Task: estimate the hybrid DFT (HSE06) result for the (100) surface of Mg3Rh2Zn4 [C2/m] (8.3 Å film).
Answer: electron work function 3.7 eV